Simulation summary

Crystal & Symmetry & Theory & Result \\
\hline
zirconium tritelluride & P2$_{1}$/m & r2SCAN+D4 & plasmonic FOM (−Re ε/Im ε) at 633 nm 0.00; reflectance R at λ = 633 nm 39 %; planar-surface α$_{s}$ 58 % \\
kagome CoSn & - & r²SCAN & plasmonic FOM (−Re ε/Im ε) at 633 nm 0.00; reflectance R at λ = 633 nm 41 %; T$_{vis}$ (10 nm film) 41 % \\
BaCu & P6$_{3}$/mmc & r²SCAN & plasmonic FOM (−Re ε/Im ε) at 633 nm 1.16; reflectance R at λ = 633 nm 68 %; visible light transmittance of a film 10 nm thick 52 % \\
half-Heusler yttrium platinum bismuthide & - & r²SCAN & plasmonic FOM (−Re ε/Im ε) at 633 nm 0.00; reflectance R at λ = 633 nm 49 %; visible light transmittance of a film 10 nm thick 21 % \\